Computed values

We ran r²SCAN on Sc at the Al position neighboring an interstitial H atom in wurtzite aluminum nitride [P63mc, #186] (charge +1, atom: Al with 4 N at 1.85 to 1.96 Å, 2.0 Å from the defect) and found that its ground-state Bader charge of Al is 2.39 e and its change in Al Bader charge relative to the perfect crystal is -0.01 e. We ran r2SCAN on r2SCAN+rVV10 geometries on a surface Al atom (bonded to 4 O, and to O of the adsorbate; 1.1 Å below the adsorbate-free surface's top heavy atom) beside intact adsorbed Hf(MeCp)2Me(OMe) on non-crystalline Al2O3 carrying 7.2 OH per nm² of surface (0.45 nm⁻² coverage) (remark: one small patch, and a learned potential made the glass; the surface is metastable, as it has a lower form; a bond of the surface opens) and found that its ground-state Bader charge of Al is 2.51 e and its final-state Bader charge of Al, including the core-hole charge is 2.96 e.